Computed values

formula  symmetry  functional  electron mean free path at 300 K [nm]
CsCu4SeS2  P4/mmm  phonons alone in PBEsol, at 300 K  4.9